{"compound": "NaIrO2", "space_group": "R-3m", "method": "DFT-r2SCAN", "volume [Å³ per atom]": 11.1}
{"compound": "RbAsOF2(310)", "space_group": "No. 19", "method": "DFT-r2SCAN", "surface energy [J/m²]": 0.29}
{"compound": "Ag3PSe4", "space_group": "No. 31", "method": "DFT-HSE06", "computed least direct gap [eV]": 1.58}
{"compound": "FeZn3", "space_group": "Pmmn", "method": "DFT-r2SCAN", "net magnetic moment [μB per atom]": 0.00}